Simulation summary

With B3LYP-D4/C-PCM, we obtain for the first intermediate in the aqueous cleavage of the Ge-O bond of Ge(OH)3-OSiH3 (a cluster model of SiGe's oxide) by H3PO4 (6 further explicit waters, etchant at 1 mol/L, associative path; at this point: adduct) a distance between the central Ge and the leaving O of 1.846 Å.
Calculations on the second intermediate in the aqueous cleavage of the Ge-O bond of Ge(OGeH3)2(OH)-OGeH3 (a cluster model of GeO2) by H2O2 (keeping its O-O bond) (3 further explicit waters, etchant at 1 mol/L, associative path; at this point: adduct) with B3LYP-D4/C-PCM yield a distance between the central Ge and the leaving O of 1.994 Å.
With B3LYP-D4/C-PCM, we obtain for the second transition state in the aqueous cleavage of the Ge-O bond of GeH(SiH3)2-OH (a cluster model of SiGe) by F⁻ (3 further explicit waters, etchant at 1 mol/L, associative path; at this point: Ge-O breaks and 2 H transfers) a distance between the central Ge and the leaving O of 2.547 Å and a magnitude of the imaginary vibrational frequency of 724 cm^-1.
Calculations on the third transition state in the aqueous cleavage of the Ge-O bond of Ge(OH)3-OGe(OH)3 (a cluster model of GeO2) by oxalic acid (3 further explicit waters, etchant at 1 mol/L, associative path; at this point: Ge-O forms and H transfer) with B3LYP-D4/C-PCM yield a distance between the central Ge and the leaving O of 1.811 Å, a magnitude of the imaginary vibrational frequency of 560 cm^-1, a length of the forming Ge–O bond of 2.389 Å and an angle θ between the incipient bond and the bond to the leaving group (LG) of 75 °.
Calculations on the second transition state in the aqueous cleavage of the Ge-O bond of Ge(OH)3-OGe(OH)3 (a cluster model of GeO2) by H3PO4 (2 further explicit waters, etchant at 1 mol/L, associative path; at this point: H transfer) with B3LYP-D4/C-PCM yield a distance between the central Ge and the leaving O of 2.015 Å and a magnitude of the imaginary vibrational frequency of 542 cm^-1.
With B3LYP-D4/C-PCM, we obtain for the GeO$_2$ cluster model Ge(OGeH$_3$)$_2$(OH)-OGeH$_3$ in the intermediate state of its Ge–O bond-breaking reaction with OH⁻ in water (3 further explicit waters, etchant at 1 mol/L, associative path; at this point: adduct) a distance between the central Ge and the leaving O of 1.825 Å.
With B3LYP-D4/C-PCM, we obtain for the first intermediate in the aqueous cleavage of the Ge-O bond of Ge(OH)F2-OSiH3 (a cluster model of SiGe's oxide) by OH⁻ (3 further explicit waters, etchant at 1 mol/L, associative path; at this point: adduct) a distance between the central Ge and the leaving O of 1.790 Å.